Computed values

Calculations on CCHCHC on the Al/Ru-terminated (110) surface of RuAl with rev-vdW-DF2 yield a shortest adsorbate-to-substrate C–Ru bond distance of 1.98 Å, a shortest adsorbate-to-substrate C–Al bond distance of 2.15 Å, a r_max(C–C), adsorbate-internal bonds of 1.44 Å and a d_C–H of the adsorbed species of 1.09 Å.